Computed values

[r²SCAN + spin-orbit coupling] germanium(IV) fluoride in I4/mmm: valence spin splitting = 0.00 meV, valence spin splitting coefficient α = 0.00 eV Å, conduction spin splitting = 0.00 meV, conduction spin splitting coefficient α = 0.00 eV Å
[r²SCAN+rVV10] LiGe3SbTe5 in R3m, 121Sb Mössbauer spectrum: isomer shift against InSb (Sb) = -6.60 mm/s, quadrupole coupling (Sb) = -1.43 mm/s, field gradient Vzz (Sb) = 3.25 ×10²¹ V/m², field gradient's asymmetry (Sb) = 0.00
[r2SCAN] Sr2ZnN2 in I4/mmm: hole mass (in the ab plane) = 0.75 m_e
[r2SCAN] BaYF5 in P21/m: volume = 16.3 Å³/atom
[r²SCAN+U] Rb2CaNiF6 in Fm-3m: mean Bader basin volume (Rb) = 23.5 Å³, mean Bader basin volume (Ca) = 11.2 Å³, mean Bader basin volume (Ni) = 8.7 Å³, mean Bader basin volume (F) = 14.5 Å³
[r²SCAN+rVV10] In2ThBr6 in C2/c: mean Bader charge (In) = 0.77 e, mean Bader charge (Th) = 2.45 e, mean Bader charge (Br) = -0.67 e
[r²SCAN+U+rVV10] K2VBr5 in C2: electrons per atom (filled shells, K 3p) = 6.0, band centre from the valence band top (filled shells, K 3p) = -12.59 eV, electrons per atom (filled shells, V 3d) = 3.5, band centre from the valence band top (filled shells, V 3d) = -1.50 eV, electrons per atom (filled shells, Br 4p) = 5.5, band centre from the valence band top (filled shells, Br 4p) = -1.86 eV
[r2SCAN] Y3Zn2Si4 in C2/m: plasma frequency = 3.53 eV, rms Fermi velocity = 6.11 ×10⁵ m/s, resistivity times mean free path = 25.2 ×10⁻¹⁶ Ω m², lowest plasma frequency = 3.16 eV, highest plasma frequency = 3.88 eV, resistivity times mean free path along best axis = 22.2 ×10⁻¹⁶ Ω m²
[r²SCAN+rVV10 shifted to the HSE06 gap] RbIrHCl6 in Pm: refractive index at 589 nm (along b) = 2.16, refractive index at 589 nm (at 55° from c) = 2.23, refractive index at 589 nm (at 33° from a) = 1.81
[r2SCAN] Ca3Pd2Ga4 in C2/m: width of hyperbolic range = 0.00 eV, mean interband ε2 from 800 to 2500 nm = 41
[r²SCAN+U+rVV10 shifted to the HSE06 gap] Mn3In4Cl10 in I4/mmm: refractive index at long wavelengths = 2.05, electronic permittivity = 4.20, refractive index at 589 nm = 2.13, birefringence at long wavelengths = 0.020, birefringence at 589 nm = 0.022, Abbe number = 19
[r2SCAN] LuRhIn in Pnma: elastic constant (C44) = 52.6 GPa, elastic constant (C55) = 26.7 GPa, elastic constant (C66) = 47.3 GPa